Simulation summary

We ran DFT-HSE06 on hexagonal CO$_{4}$Si (space group P$\bar{6}$m2) and found that its calculated energy gap is 7.40 eV.

When tetragonal C$_{2}$GaInMn$_{6}$ (space group P4/mmm) (+3% biaxial strain in the (001) plane, other dimensions held) is calculated with AM05, the net magnetic moment μ is 1.30 μB per atom.